DFT results

MACE-MPA-0 (machine-learned potential) gives Al1 Ga2 In4 O12 Sc1 (P1, no. 1) a shear modulus (VRH average) of 26.96 GPa, a Young's modulus (Voigt–Reuss–Hill average) of 71.89 GPa, a frequency of the highest optical mode at Γ in the computed cell of 697.4 1/cm, a ΔH_mix relative to In2GaAlO6 (P1) and In2GaScO6 (P1) of 5.502 meV per atom, a Hill-averaged Poisson ratio of 0.333 and an isotropic aggregate V_P of 4.361 km/s.

DFT-HSE06 predicts that the (100) surface of YTi2Al4 (I4/mmm) (10.3 Å film) has a vacuum work function of 4.45 eV.

DFT-HSE06 predicts that P2 Ru4 Y1 (P42/mnm, no. 136) (remark: doubtful: it includes the strain energy of another functional's geometry) has a formation energy per atom of -0.85 eV/atom.

DFT-r2SCAN predicts that Ga1 N5 Sc2 Y2 (R-3m, no. 166) has a lattice constant a of 3.276 Å and a lattice parameter c of 39.57 Å.

MS0 gives Ag1 In1 Sr6 (C2/m, no. 12) a DOS near E_F (about ±0.4 eV) of 0.906 states/eV per atom.

DFT (LDA) predicts that neutral molybdenum on the sulfur site (next to 1 Re and 2 Ta) in a sheet of Mo1 Re1 S6 Ta1 (simulation box of 27 atoms) (remark: doubtful) has a VBM depth below vacuum of 5.30 eV.

r2SCAN+rVV10 gives Co6 Ni1 Pd1 (P3m1, no. 156) a magnetic moment per atom of 1.50 Bohr magnetons per atom.

r2SCAN+D3(BJ) gives a neutral copper self-interstitial in Cu3 O4 Sr1 (Cmmm, no. 65) (simulation box of 32 atoms) (remark: doubtful: the moment doesn't fit the electron count, so bands are partly filled on this k-mesh) a total magnetization of the cell of 4.092 Bohr magnetons and a maximum local spin moment of 0.551 Bohr magnetons.

DFT-HSE06 predicts that cobalt replacing nickel in Ba3 Ni1 O4 (R-3c, no. 167) (on 1 of 4 sublattice sites) has a calculated energy gap between occupied and unoccupied states of 2.764 eV, a total magnetization of the cell of 9 Bohr magnetons and a maximum local spin moment of 2.508 Bohr magnetons.

WC gives germanium replacing carbon (site 2 of 4) in C7 Nb3 Ta4 (R-3m, no. 166) (x_Ge = 14.3%) a DOS near E_F (about ±0.4 eV) of 0.415 states/eV per atom.

DFT-HSE06 predicts that the (0001) surface of Zn6InGa8 (R-3) (9.4 Å film) has a calculated electronic band gap of 0.00 eV.

WC gives cadmium replacing zinc in Ag1 Al1 S4 Zn2 (I-42m, no. 121) (on 1 of 8 sublattice sites) a calculated widest band gap in the vicinity of the Fermi level of 1.646 eV and a calculated energy gap between occupied and unoccupied states of 1.646 eV.

DFT-HSE06 predicts that Cu substituting for Au in Pd2AuZn (P4/mmm) (1 in 8) has an energy of substitution of 0.04 eV.

DFT-HSE06 predicts that gold replacing platinum (next to 3 Pt and 9 Rh) in Pt5 Rh7 (C2/m, no. 12) (x_Au = 20%) has a DOS near E_F (about ±0.4 eV) of 1.079 states/eV per atom.

mBEEF predicts that the (010) Ge1 La5 Sn2 surface (Pbam, no. 55) (6.3 Å slab) has a vacuum work function of 2.54 eV.

HSE12s predicts that a sheet of Pt1 S6 Sn2 (C2/m, no. 12) (1-layer) has an EA of 4.64 eV.

rVV10 predicts that a sheet of TaGaOCl4 (C2) (3 layers) has a cleavage energy of 0.29 J m⁻².

mBEEF gives the (010) surface of AgInTiS3 (Cmcm) (7.6 Å film) (remark: doubtful: it includes the strain energy of another functional's geometry) a γ_surf of 0.42 J m⁻².

DFT-PBEsol predicts that a neutral Zr interstitial in ScHfZr6 (P-6m2) (24-atom cell, from the pure elements) has a formation enthalpy of 2.80 eV.

rev-vdW-DF2 gives the (010) Al4 Cu1 Pd1 Sc2 surface (Amm2, no. 38) (10.3 Å slab) (remark: doubtful: it includes the strain energy of another functional's geometry) a γ_surf of 1.74 J m⁻².

DFT-PBEsol gives Ir4 Ni1 Y5 (P4/mmm, no. 123) a cell volume per atom of 19.2 Å³/atom.

BLYP predicts that a neutral vacancy on the bismuth sublattice in Bi1 N2 Sn1 Ti4 (P-6m2, no. 187) (simulation box of 32 atoms) has a DOS near E_F (about ±0.4 eV) of 0.665 states/eV per atom.

DFT-PBEsol predicts that Co12NiPd3 (P-6m2) has a magnetic moment per atom of 1.34 Bohr magnetons per atom.

r2SCAN+SOC gives the (001) Ru6 Ta5 Zr1 surface (P2/m, no. 10) (20.4 Å slab) a DOS near E_F (about ±0.2 eV) of 0.646 states/eV per atom.